We ran DFT (r2SCAN) on AsIn [F-43m, #216] (in biaxial tension in (110), equal strains in the plane, free along its normal) and found that its d(In–As) of the most stretched bond at biaxial strain ε = 10% is 2.864 Å, its d(In–As) of the most stretched bond at biaxial strain ε = 12% is 2.918 Å, its d(In–As) of the most stretched bond at biaxial strain ε = 14% is 2.973 Å, its d(In–As) of the most stretched bond at biaxial strain ε = 16% is 3.035 Å, its d(In–As) of the most stretched bond at biaxial strain ε = 18% is 3.097 Å and its d(In–As) of the most stretched bond at biaxial strain ε = 20% is 3.161 Å.